{"compound": "Sn2CdS3", "space_group": "Cmmm, no. 65", "system": "Cmmm order", "method": "DFT (r2SCAN)", "mass density [g/cm3]": 5.351, "average distance from each atom to its closest neighbor [angstrom]": 2.794, "lattice parameter a [angstrom]": 5.708, "b-axis length [angstrom]": 17.00, "cell length c [angstrom]": 5.706}
{"compound": "MgSc4InC2", "space_group": "P-6m2, no. 187", "method": "DFT (r2SCAN)", "mass density [g/cm3]": 3.734, "average distance from each atom to its closest neighbor [angstrom]": 2.529, "lattice parameter a [angstrom]": 3.342, "cell length c [angstrom]": 15.77, "average nearest-neighbor distance at the 3-coordinate Sc site [angstrom]": 2.288}
{"compound": "CaTiN2O8", "space_group": "P-3, no. 147", "method": "DFT (r2SCAN)", "mass density [g/cm3]": 3.311, "average distance from each atom to its closest neighbor [angstrom]": 1.519, "lattice parameter a [angstrom]": 4.516, "cell length c [angstrom]": 6.927, "average nearest-neighbor distance at the 6-coordinate Ti site [angstrom]": 1.953}
{"compound": "Ba2Zn2PBiO", "space_group": "Cm, no. 8", "method": "hybrid DFT (HSE06)", "mass density [g/cm3]": 6.395, "average distance from each atom to its closest neighbor [angstrom]": 2.443, "lattice parameter a [angstrom]": 12.51, "b-axis length [angstrom]": 4.231, "cell length c [angstrom]": 7.702, "conventional unit cell angle β [°]": 122.6}
{"compound": "VPSe", "space_group": "Immm, no. 71", "method": "DFT-PBEsol", "mass density [g/cm3]": 5.966, "average distance from each atom to its closest neighbor [angstrom]": 2.431, "lattice parameter a [angstrom]": 3.269, "b-axis length [angstrom]": 4.673, "cell length c [angstrom]": 11.73, "average nearest-neighbor distance at the 9-coordinate V site [angstrom]": 2.546}
{"compound": "boron sulfide (B2S3)", "space_group": "P3121, no. 152", "observed": "B2S3 (monoclinic, P21/c): density 1.93 g/cm³", "method": "DFT (r2SCAN)", "mass density [g/cm3]": 2.147, "average distance from each atom to its closest neighbor [angstrom]": 1.803, "lattice parameter a [angstrom]": 5.467, "cell length c [angstrom]": 10.56, "average nearest-neighbor distance at the 2-coordinate S site [angstrom]": 1.821}
{"compound": "HgCdTe2", "space_group": "P-4m2, no. 115", "method": "DFT-PBEsol", "mass density [g/cm3]": 6.850, "average distance from each atom to its closest neighbor [angstrom]": 2.816, "lattice parameter a [angstrom]": 4.606, "cell length c [angstrom]": 12.99, "average nearest-neighbor distance at the 4-coordinate Hg site [angstrom]": 2.821}
{"compound": "YCdAl", "space_group": "P63/mmc", "method": "DFT (r2SCAN)", "mass density [g/cm3]": 5.531, "average distance from each atom to its closest neighbor [angstrom]": 2.885, "lattice parameter a [angstrom]": 4.680, "cell length c [angstrom]": 7.229, "average nearest-neighbor distance at the 3-coordinate Cd site [angstrom]": 2.702}
{"compound": "indium nitride (InN)", "space_group": "R3m, no. 160", "observed": "InN (P63mc): density 6.81 g/cm³ (298 K)", "method": "DFT (r2SCAN)", "mass density [g/cm3]": 6.832, "average distance from each atom to its closest neighbor [angstrom]": 2.166, "lattice parameter a [angstrom]": 3.543, "cell length c [angstrom]": 43.20, "average nearest-neighbor distance at the 4-coordinate In site [angstrom]": 2.166}
{"compound": "cubic potassium niobate", "system": "-0.5% uniaxial strain along [001]", "observed": "unstrained KNbO3 (cubic perovskite, Pm-3m): density 4.634 g/cm³ (calculated from crystal structure)", "method": "hybrid DFT (HSE06)", "mass density [g/cm3]": 4.757, "average distance from each atom to its closest neighbor [angstrom]": 2.150, "shortest center-to-vertex distance in the O coordination polyhedron [angstrom]": 1.980, "distance from oxygen to the furthest atom in its first coordination sphere [angstrom]": 1.992, "⟨ε_⊥⟩ [%]": 0.084}
{"compound": "InGaAl2BAs5", "space_group": "Cm, no. 8", "method": "hybrid DFT (HSE06)", "mass density [g/cm3]": 4.766, "average distance from each atom to its closest neighbor [angstrom]": 2.327, "lattice parameter a [angstrom]": 20.62, "b-axis length [angstrom]": 3.917, "cell length c [angstrom]": 5.586, "conventional unit cell angle β [°]": 105.5}
{"compound": "Ca2HfTiO6", "space_group": "P4/mcc, no. 124", "method": "hybrid DFT (HSE06)", "mass density [g/cm3]": 5.569, "average distance from each atom to its closest neighbor [angstrom]": 2.065, "lattice parameter a [angstrom]": 5.476, "cell length c [angstrom]": 8.005}